Calculated properties

Task: estimate the r²SCAN+U result for YCrO3 (Pnma).
Answer: highest Γ-point phonon frequency without LO–TO splitting 704 cm⁻¹, IR intensity ratio I_max/ΣI 14 %, maximum IR mode intensity 661 km/mol per formula unit and total integrated infrared absorption intensity per unit volume 83.61 km/mol per Å³

Q: What does r²SCAN give for LaMnO6Sb (P312)?
A: The highest Γ-point phonon frequency without LO–TO splitting is 692 cm⁻¹, the IR intensity ratio I_max/ΣI is 42 %, the maximum IR mode intensity is 3344 km/mol per formula unit, the total integrated infrared absorption intensity per unit volume is 67.40 km/mol per Å³ and the ν (strongest IR line) is 460 cm⁻¹.

Q: What does r²SCAN+U give for O4TaV (I41md)?
A: The highest Γ-point phonon frequency without LO–TO splitting is 853 cm⁻¹, the IR intensity ratio I_max/ΣI is 21 %, the maximum IR mode intensity is 1868 km/mol per formula unit, the total integrated infrared absorption intensity per unit volume is 132.81 km/mol per Å³ and the ν (strongest IR line) is 504 cm⁻¹.

Q: What does r²SCAN give for Ga2NaPt3 (P6/mmm)?
A: The highest Γ-point phonon frequency without LO–TO splitting is 259 cm⁻¹, the wavenumber of the softest optical phonon is 36 cm⁻¹ and the Na vibrational wavenumber (in phase with its own images) is 126.8 cm⁻¹.